Compound	Symmetry	System	Method	Remark	Result
Ag2 B1 In1 S4	I4̄	-	the study of doping limits (r2SCAN, against HSE06's band edges)	-	upper limit of the Fermi level under n-type doping, measured down from the CBM 0.85 eV; VBM-referenced Fermi energy at the hole-doping limit 0.08 eV; larger of the doping-limit offsets EC − E_lim(n) and E_lim(p) − EV 0.85 eV
Ge1 Ni2 Sr1	P6₃/mmc	-	r2SCAN+rVV10	-	particle elongation (Gibbs–Wulff construction) 1; flatness of the Wulff polyhedron 1.15; Wulff area fraction of the main facet family 31 %; average surface energy γ_avg of the Wulff particle 1.354 J/m²; formation energy of a 5-nanometer particle -0.210 eV atom⁻¹; sphericity (Wulff construction) 0.96
Ag4 Al4 Y3	Immm	-	r²SCAN	-	enthalpy of formation -0.37 eV atom⁻¹
Zr2Ta3Si4	Pnma	-	r²SCAN	-	cell volume per atom 16.5 A^3/atom
ordered LaTe₀.₂₅S₀.₇₅ (101̄6)	P6₃/mmc	-	r²SCAN	-	surface energy 0.85 J/m²
Ge1 N2 Ti4	Cmcm	F at an interstitial site	r²SCAN	-	F binding energy (one added atom) 1.96 eV; effective volume of one added fluorine atom 8.7 Å³; ΔM_tot of the cell on adding one F atom 0.00 μB
Al2 Ba3 P4	Pnma	-	r²SCAN	-	cell volume per atom 27.4 A^3/atom
Au3 Zr2	P4/nmm	-	r2SCAN+rVV10	with spin-orbit coupling	E_hull (compound itself excluded from the hull) 40 meV per atom